Computed values

MACE-MPA-0 (machine-learned potential) run on ZrVFe2Ir2Ga2 (P-4m2, no. 115) finished: lowest optical-branch frequency at the BZ center (negative for an imaginary mode) = 77.69 cm-1
HSE run on HfTi2Ga4 (Immm) finished: lowest optical-branch frequency at the BZ center (negative for an imaginary mode) = 67.12 cm-1